DFT results

When Mg6ZnSn (Amm2) is calculated with r2SCAN meta-GGA, the ε2 at 3 eV excluding the intraband (Drude) term is 5.6 and the ε2 at 5 eV excluding the intraband (Drude) term is 1.0.
When HfWGa (Pmmn) is calculated with r2SCAN meta-GGA, the ε′(633 nm) is 3.6 and the imaginary part of the relative permittivity at 633 nm is 19.
When Rb2Pd3HfS6 (Fmmm) is calculated with r2SCAN meta-GGA, the hole effective mass along [100] is 1.3 m_e and the hole effective mass along [001] is 1.7 m_e.
We ran r2SCAN meta-GGA on Ba2NiRh2 (Immm) and found that its ħω_p is 3.48 eV, its root-mean-square Fermi velocity is 4.41 ×10⁵ m/s, its bulk resistivity × electron mean free path is 19.5 ×10⁻¹⁶ Ω m², its minimum plasma frequency is 1.38 eV, its Drude plasma energy (maximum over directions) is 4.96 eV and its resistivity–mean free path product along the best axis is 10.3 ×10⁻¹⁶ Ω m².
When ZrCu2Al2 (I4/mmm) is calculated with r2SCAN meta-GGA, the ε2 at 3 eV excluding the intraband (Drude) term is 16 and the ε2 at 5 eV excluding the intraband (Drude) term is 8.7.
When Tl4YAc3Te8 (R-3m) is calculated with r2SCAN+rVV10, the principal EFG component Vzz at the Y site is -0.24 ×10²¹ V/m², the (Vxx − Vyy)/Vzz at the Y site is 0.00, the principal EFG component Vzz at the Ac site is 5.24 ×10²¹ V/m² and the (Vxx − Vyy)/Vzz at the Ac site is 0.31.
We ran r2SCAN meta-GGA on LaRuGa3 (Pm-3m) and found that its ε2 at 3 eV excluding the intraband (Drude) term is 17 and its ε2 at 5 eV excluding the intraband (Drude) term is 9.0.
We ran r2SCAN meta-GGA on Zr5IrZn4 (P4/mmm) and found that its ε2 at 3 eV excluding the intraband (Drude) term is 12 and its ε2 at 5 eV excluding the intraband (Drude) term is 8.2.
When RbAgCaCl4 (P21/m) is calculated with r2SCAN+rVV10, the average net Bader charge per Rb atom is 0.87 e, the average net Bader charge per Ag atom is 0.53 e, the average net Bader charge per Ca atom is 1.61 e and the average net Bader charge per Cl atom is -0.75 e.
When Sc3Au2Al4 (C2/m) is calculated with r2SCAN meta-GGA, the wavelength at the reflectance minimum is 440 nm and the reflectivity at the bottom of the spectral dip is 41 %.
We ran r2SCAN meta-GGA on RbB3O5 (C2/c) and found that its energy separation between the two highest valence bands is 0.19 eV.
We ran r2SCAN+U on AgCoF4 (C2/m) and found that its avg. spin mag. moment per Co (own + induced) is 4 Bohr magnetons.